| compound | symmetry | system | functional | remark | result | measured |
|---|---|---|---|---|---|---|
| antimony(III) oxide | P2₁/c, monoclinic | -3.6% biaxial strain in the (010) plane, other dimensions held | evGW0@r2SCAN | - | calculated band gap E_g 3.3 eV | unstrained Sb2O3 (phase not stated): band gap = 4.2 eV |
| ZrMn₂O₆ | P3̄1m, trigonal | at 2.5 GPa | DFT-HSE06 | not the ground state | largest single-site spin moment (m_max) 2.699 μB | - |
| ordered Sn₀.₅Ge₀.₅Se₀.₅Te₀.₅ | R3m, rhombohedral | +3% biaxial strain in the (0001) plane, other dimensions held | PET-OMAD-S (machine-learned potential) | - | strain-induced change in total energy 14.44 meV per atom; direction-averaged in-plane stress σ_ip (positive for tension) 2.740 GPa | - |
| LaNbO4 | Cmc21 | - | DFT-r2SCAN | - | mean electronic dielectric constant ε_∞ 5.006; polarization-averaged long-wavelength refractive index 2.237 | LaNbO4 (fergusonite, C2/c): refractive index = 2.077 (single crystal, least principal value) |
| ZnO | F-43m | -1.2% uniaxial strain along [001] | QSGW | - | calculated band gap E_g 3.8 eV | unstrained ZnO (zinc blende, F-43m): band gap = 3.27 eV |
| ScAl2CNO | R-3m | - | SevenNet-l3i5+D3(BJ) (machine-learned potential) | - | lowest Γ-point phonon frequency excluding acoustic modes (imaginary reported as negative) 107.3 1/cm | - |
| Ga₇P₄As₃ | R3m, rhombohedral | - | DFT-PBEsol | doubtful | ε(0) 14 | - |
| BaCu₂O₂ | I4₁/amd, tetragonal | +4.5% shear strain between [100] and [001] | DFT-r2SCAN | without LO-TO splitting | highest optical phonon frequency at Γ 613 1/cm | - |